Computed values

Formula; Symmetry; Case; Method; Remark; Result; lab value
LaAuGaAl2; -; (100) film, about 9 Å thick ({100} on the underlying tetragonal axes), with Sn for the outermost Al; BEEF-vdW; -; calculated bandgap energy 0.00 eV; -
inverse perovskite InNTi3; -; iron incorporated on the indium sublattice, site fraction 1/8; SOGGA; doubtful: it includes the strain energy of another functional's geometry; energy of substitution 0.29 eV; -
hexagonal LaNi6Si4; P-6m2; bismuth incorporated on the silicon sublattice (9-fold site), site fraction 1/12; DFT-LDA; -; D(E) averaged from about 0.4 eV below to about 0.4 eV above EF 0.584 states/eV per atom; -
cubic Al4N3P; Pm-3m; -; LAK; -; average electron effective mass 0.28 m_e; -
monoclinic Ga2In6Se7Te; Cm; 2D sheet, 2-layer stack; HSE12; doubtful; IP 6.03 eV; -
tetragonal Co2Ge2Zr; I4/mmm; -; DFT (PBEsol); -; formation energy from the elements -0.57 eV atom⁻¹; -
cubic Al8Pt5Ru3; Pm-3m; -; DFT (PBEsol); -; "modulus of rigidity (Hill average) 48.23 GPa; modulus of elasticity (Hill average) 134.6 GPa; elastic stiffness constant C11 228.6 GPa; elastic stiffness constant C12 207.2 GPa; elastic stiffness constant C44 114.7 GPa; ΔH_mix relative to RuAl (Pm-3m) and PtAl (Pm-3m) -71.61 meV/atom"; -
tetragonal BrI4Na5(110) slab; I4/mmm; thickness t = 12.7 Å; r2SCAN meta-GGA; -; calculated bandgap energy 4.56 eV; -
L12 AuCu3; -; aluminum incorporated on the copper sublattice, site fraction 1/24; HSE06 hybrid DFT; -; energy of substitution -0.72 eV; -
tetragonal Al5Co4Pd; P4/mmm; -; MACE-MPA-0 (machine-learned potential); -; "elastic stiffness constant C44 115.6 GPa; polycrystalline Poisson's ratio ν (Hill average) 0.284; longitudinal sound speed in the polycrystalline material 6.836 km/s; transverse elastic wave velocity in the polycrystal 3.752 km/s; Debye temperature derived from elastic moduli 542.1 K"; -
monoclinic BeCdSeTe3Zn2; Cm; -; HISS; -; "longitudinal sound speed in the polycrystalline material 3.983 km/s; transverse elastic wave velocity in the polycrystal 2.159 km/s; Debye temperature derived from elastic moduli 239.5 K"; -
NiAs-type AlP; P63/mmc; -; DFT (PBEsol); -; D(E) averaged from about 0.4 eV below to about 0.4 eV above EF 0.198 states/eV per atom; -
monoclinic Mo2Sn3Te10; C2/m; -; MACE-MPA-0 (machine-learned potential); doubtful: it relaxed to a cell whose proportions differ from the given one's by over 8%; bulk modulus B0 28 GPa; -
monoclinic PtSr2Zn(100) slab; P21/m; thickness t = 5.8 Å; r2SCAN+SOC; -; work function Φ 2.97 eV; -
monoclinic EuKO3Pd; C2/m; -; HSE06 hybrid DFT; -; net spin moment 1.00 μ_B/atom; -
half-Heusler TaCoSn; F-43m; (110) surface, 10.4 Å film; r2SCAN meta-GGA; -; work function Φ 4.51 eV; -
MgZn3Te4; P3m1; (11-20) surface, 4.3 Å film; DFT (PBEsol); -; IP 5.73 eV; -
trigonal GaInSTe; P-3m1; 2D sheet, 2-layer stack; r2SCAN+D3(BJ); -; cleavage energy Ecl 0.30 J/m2; -
Te2W; -; 2D sheet; r2SCAN+rVV10; -; CBM depth below vacuum 3.80 eV; -
orthorhombic Ca2O4Sn; Pbam; -; DD-RSH-CAM; -; "calculated largest Eg near the Fermi energy 5.963 eV; calculated HOMO-LUMO gap 5.963 eV"; band gap = 5.05 eV
orthorhombic Hg2O3Zn; Cmc21; neutral vacancy on the oxygen sublattice (2-fold site), 36-site supercell, all Δμ = 0 relative to the elemental phases; r2SCAN meta-GGA; -; ΔEf 1.71 eV; -
CdHgTe2; -; (001) slab, ≈12-Å-thick layer with the outermost Te substituted by S, indices in the ordered crystal's lattice basis; HSE12s; -; IP 5.29 eV; -
NbCl2BrI; Immm; neutral Br vacancy, 30-atom cell; rVV10; -; "cell spin magnetic moment 1 Bohr magnetons; maximum local spin moment 0.616 Bohr magnetons"; -
tetragonal AlNaSi; P4/nmm; germanium incorporated on the silicon sublattice, site fraction 1/8; DFT (PBEsol); -; energy of substitution -0.29 eV; -
triclinic AuI4NaO12; P1; molybdenum incorporated on the iodine sublattice (site 2 of 4), site fraction 1/8; DFT (PBEsol); -; "cell spin magnetic moment 1 Bohr magnetons; maximum local spin moment 0.399 Bohr magnetons"; -
tetragonal Ag4Se5Te; I4/m; sulfur incorporated on the selenium sublattice (next to 5 Ag and 1 Te), site fraction 1/15; r2SCAN meta-GGA; -; D(E) averaged from about 0.4 eV below to about 0.4 eV above EF 0.459 states/eV per atom; -
CaTlI3; P21/m; sheet, 4 layers; vdW-DF-cx; -; average electron effective mass 1.31 m_e; -
triclinic AlGa2InP2Sb2; P1; -; PET-OMAD-S (machine-learned potential); -; "longitudinal sound speed in the polycrystalline material 4.588 km/s; transverse elastic wave velocity in the polycrystal 2.541 km/s; Debye temperature derived from elastic moduli 287.3 K"; -
Ca2HFBr2; P-4m2; -; HSE06+D3(BJ); -; calculated bandgap energy 5.35 eV; -
cubic NbSnTi2; Fm-3m; neutral vacancy on the titanium sublattice, supercell of 32 atoms; HSE06 hybrid DFT; -; D(E) averaged from about 0.4 eV below to about 0.4 eV above EF 0.602 states/eV per atom; -
monoclinic CNSSc4Se; P2/m; -; vdW-DF-cx; doubtful: it includes the strain energy of another functional's geometry; ΔH_mix relative to Sc4CNSe2 (P2/m) and Sc4CNS2 (P2/m) 10.50 meV/atom; -
Y5PtZn4; P4/mmm; (110) surface, 10.0 Å film; BEEF-vdW; doubtful: it includes the strain energy of another functional's geometry; specific surface energy 1.11 J/m2; -